DFT results

At the r²SCAN+rVV10 level, C16H22N4NiO10S2 [P-1] shows an electron mass (at 7° from c) of 25 m_e.
At the HSE06 hybrid DFT level, MnMoS4 [Cmm2] shows a calculated band gap of 0.23 eV.
At the r2SCAN meta-GGA level, tetragonal Ca-Y-Pd compound CaY4Pd15 [P4/mmm] shows a plasma frequency of 4.15 eV, a rms Fermi velocity of 4.81 ×10⁵ m/s, a resistivity times mean free path of 16.6 ×10⁻¹⁶ Ω m², a lowest plasma frequency of 3.88 eV, a highest plasma frequency of 4.28 eV and a resistivity times mean free path along best axis of 15.2 ×10⁻¹⁶ Ω m².
At the r2SCAN meta-GGA level, monoclinic Au-Ga-Sn compound Au8Ga2Sn [C2/m] shows an electrons per atom (filled shells, Sn 5s) of 1.7, a band centre from the Fermi level (filled shells, Sn 5s) of -7.30 eV, an electrons per atom (filled shells, Sn 5p) of 2.8 and a band centre from the Fermi level (filled shells, Sn 5p) of -4.09 eV.
According to r2SCAN meta-GGA, tetragonal NH4AgBr3 [P-4m2] has an interband ε2 (3 eV) of 0.05 and an interband ε2 (5 eV) of 1.3.
According to r2SCAN meta-GGA, ScCrIr4Ga2 [P4/mmm] has a states at the Fermi level of 0.33 per eV per atom.
At the r²SCAN+rVV10 level, KNa2YCl6 [R3] shows a nearest neighbours (Y–Cl) of 2.64 Å, a nearest neighbours (Na–Cl) of 2.71 Å and a nearest neighbours (K–Cl) of 3.00 Å.
According to r2SCAN meta-GGA, Y2MgIn9 [P4/mmm] has a shear modulus of 14.1 GPa, a Young's modulus of 38.9 GPa, a Poisson ratio of 0.38, a density of 6.99 g/cm³, a hydrostatic bulk modulus of 55.1 GPa and a universal anisotropy index of 0.60.